Computed values

| crystal | symmetry | case | theory | remark | formation enthalpy [eV] |
|---|---|---|---|---|---|
| Sn2YMg | I4/mmm | neutral Sn self-interstitial, relative to the pure elements, supercell of 36 atoms | mBEEF | doubtful: it includes the strain energy of another functional's geometry | 1.49 |